Computed values

HSE06 run on MoNiAl2 in Fm-3m, +3% biaxial strain in the (001) plane, other dimensions held finished: density of electronic states g(E) within roughly 0.2 eV on either side of the Fermi level = 0.697 states/eV per atom, average vF = 4.854 10⁵ m/s, half-trace of the in-plane stress tensor (compression negative) = 10.04 GPa
r2SCAN run on Al₂Se₃ in Cc, monoclinic, +2% isotropic strain within the (001) plane finished: longest Al bond length in the first coordination shell = 2.463 Å, strain perpendicular to the (001) plane = -0.719 %
r2SCAN run on Rb2NaHgF6 in Fm-3m (remark: without LO-TO splitting) finished: highest Γ-point phonon frequency = 457 cm-1
LDA run on NbVPt₂ in P4/mmm, tetragonal finished: enthalpy of formation = -0.6 eV atom⁻¹
PBEsol run on Sn4MgSe2Te3 in R3m finished: enthalpy of formation = -0.5 eV atom⁻¹
vdW-DF3-opt2 run on ordered PbBe₂S₁.₅Se₁.₅ in P3m1, trigonal finished: enthalpy of formation = -0.7 eV atom⁻¹
PET-OMAD-S (machine-learned potential) run on CaIrRuGe₂ in I4̄m2, tetragonal (remark: without LO-TO splitting) finished: highest Γ-point phonon frequency = 273 cm-1
PET-OMAD-S (machine-learned potential) run on Li2ScAlO4 in I-42m finished: incompressibility = 91 GPa